Q: What does HSE06//r2SCAN+rVV10 give for the removal of one surface atom as HfCl4(g) on OH-covered m-HfO$_{2}$(001) with 7.6 nm⁻² bridge-bonded OH, after one-for-one Cl-for-OH exchange of 5.7 OH nm⁻² (1.05 nm² cell) (remark: not checked against measurements; an upper bound)?
A: The removal energy (at the easiest site found, with any ligands taken from the surface) is 2.56 eV.

Task: estimate the HSE06//r2SCAN+rVV10 result for the removal of one surface atom as SiF4(g) on restructured a-SiO$_{2}$ with F after substituting 2 F for each of 0.7 O atoms per nm² (1.45 nm² cell) (remark: not checked against measurements; an upper bound; one patch of a glass that a learned potential made).
Answer: removal energy (at the easiest site found, with any ligands taken from the surface) 3.85 eV

Q: What does RPBE//r2SCAN+rVV10 give for the removal of one surface atom as SiCl4(g) on β-Si$_{3}$N$_{4}$(10-10) slab, initially clean, following replacement of nitrogen by chlorine (1.5 N nm⁻², 3 Cl for each) (1.32 nm² cell) (remark: not checked against measurements; a rebuilt layer, which a real surface needn't reach; an upper bound)?
A: The removal energy (at the easiest site found, with any ligands taken from the surface) is 6.56 eV.

Task: estimate the r2SCAN+rVV10 result for the removal of one surface atom as H2O(g) on fluorinated cubic bixbyite In$_{2}$O$_{3}$(111) (initial bridging F density 3.4 nm⁻²) at an adsorbed HF coverage of 2.3 nm⁻² (1.78 nm² cell) (remark: not checked against measurements; a rebuilt layer, which a real surface needn't reach; an upper bound).
Answer: removal energy (at the easiest site found, with any ligands taken from the surface) 1.38 eV